Simulation summary

crystal	symmetry	theory	result
Ca3Mg9Zn2	Immm	r²SCAN	imaginary dielectric function ε_2 (interband only) at 0.5 eV 108; imaginary dielectric function ε_2 (interband only) at 0.75 eV 56; imaginary dielectric function ε_2 (interband only) at 1 eV 40; imaginary dielectric function ε_2 (interband only) at 1.25 eV 20; imaginary dielectric function ε_2 (interband only) at 1.5 eV 15; imaginary dielectric function ε_2 (interband only) at 2 eV 9.5
Sr2Pt2Sn	Immm	r²SCAN	imaginary dielectric function ε_2 (interband only) at 3 eV 9.8; imaginary dielectric function ε_2 (interband only) at 5 eV 5.9
InSn2S4	Cmmm	r²SCAN	imaginary dielectric function ε_2 (interband only) at 0.5 eV 2.9; imaginary dielectric function ε_2 (interband only) at 0.75 eV 1.4; imaginary dielectric function ε_2 (interband only) at 1 eV 0.75; imaginary dielectric function ε_2 (interband only) at 1.25 eV 0.55; imaginary dielectric function ε_2 (interband only) at 1.5 eV 2.5; imaginary dielectric function ε_2 (interband only) at 2 eV 7.8
Sc6MgCu5	Cmmm	r²SCAN	imaginary dielectric function ε_2 (interband only) at 0.5 eV 87; imaginary dielectric function ε_2 (interband only) at 0.75 eV 35; imaginary dielectric function ε_2 (interband only) at 1 eV 17; imaginary dielectric function ε_2 (interband only) at 1.25 eV 12; imaginary dielectric function ε_2 (interband only) at 1.5 eV 9.5; imaginary dielectric function ε_2 (interband only) at 2 eV 9.0
Ca2TiRh5Si2	P4/mbm	r²SCAN	imaginary dielectric function ε_2 (interband only) at 0.5 eV 57; imaginary dielectric function ε_2 (interband only) at 0.75 eV 30; imaginary dielectric function ε_2 (interband only) at 1 eV 22; imaginary dielectric function ε_2 (interband only) at 1.25 eV 20; imaginary dielectric function ε_2 (interband only) at 1.5 eV 17; imaginary dielectric function ε_2 (interband only) at 2 eV 17
Zr6AuTe2	P-62m	r²SCAN	imaginary dielectric function ε_2 (interband only) at 3 eV 15; imaginary dielectric function ε_2 (interband only) at 5 eV 8.0
Ca6Ag5Sn	Immm	r²SCAN	imaginary dielectric function ε_2 (interband only) at 3 eV 5.5; imaginary dielectric function ε_2 (interband only) at 5 eV 3.8
W2As3	C2/m	r²SCAN	imaginary dielectric function ε_2 (interband only) at 0.5 eV 30; imaginary dielectric function ε_2 (interband only) at 0.75 eV 34; imaginary dielectric function ε_2 (interband only) at 1 eV 28; imaginary dielectric function ε_2 (interband only) at 1.25 eV 19; imaginary dielectric function ε_2 (interband only) at 1.5 eV 18; imaginary dielectric function ε_2 (interband only) at 2 eV 14
Ba2Zn3Ga4Sn	P-4m2	r²SCAN	imaginary dielectric function ε_2 (interband only) at 3 eV 16; imaginary dielectric function ε_2 (interband only) at 5 eV 5.1
Mn3Co4Ge	I4/mmm	r²SCAN	imaginary dielectric function ε_2 (interband only) at 3 eV 27; imaginary dielectric function ε_2 (interband only) at 5 eV 7.3
SrMg5In7	Imm2	r²SCAN	imaginary dielectric function ε_2 (interband only) at 0.5 eV 154; imaginary dielectric function ε_2 (interband only) at 0.75 eV 95; imaginary dielectric function ε_2 (interband only) at 1 eV 61; imaginary dielectric function ε_2 (interband only) at 1.25 eV 41; imaginary dielectric function ε_2 (interband only) at 1.5 eV 34; imaginary dielectric function ε_2 (interband only) at 2 eV 27
Mg2Pt2In	P4/mbm	r²SCAN	imaginary dielectric function ε_2 (interband only) at 0.5 eV 69; imaginary dielectric function ε_2 (interband only) at 0.75 eV 72; imaginary dielectric function ε_2 (interband only) at 1 eV 68; imaginary dielectric function ε_2 (interband only) at 1.25 eV 45; imaginary dielectric function ε_2 (interband only) at 1.5 eV 29; imaginary dielectric function ε_2 (interband only) at 2 eV 15
Mg2ZnSi2	P-1	r²SCAN	imaginary dielectric function ε_2 (interband only) at 3 eV 32; imaginary dielectric function ε_2 (interband only) at 5 eV 6.1
CsRb4NaBi2	P-6m2	r2SCAN+rVV10	imaginary dielectric function ε_2 (interband only) at 0.5 eV 0.62; imaginary dielectric function ε_2 (interband only) at 0.75 eV 2.0; imaginary dielectric function ε_2 (interband only) at 1 eV 3.1; imaginary dielectric function ε_2 (interband only) at 1.25 eV 4.0; imaginary dielectric function ε_2 (interband only) at 1.5 eV 3.9; imaginary dielectric function ε_2 (interband only) at 2 eV 7.4
Pd9CuIn2	P4/mmm	r²SCAN	imaginary dielectric function ε_2 (interband only) at 3 eV 10; imaginary dielectric function ε_2 (interband only) at 5 eV 5.9
Ca2Ni3IrGe4	P-4m2	r²SCAN	imaginary dielectric function ε_2 (interband only) at 0.5 eV 54; imaginary dielectric function ε_2 (interband only) at 0.75 eV 50; imaginary dielectric function ε_2 (interband only) at 1 eV 44; imaginary dielectric function ε_2 (interband only) at 1.25 eV 33; imaginary dielectric function ε_2 (interband only) at 1.5 eV 24; imaginary dielectric function ε_2 (interband only) at 2 eV 14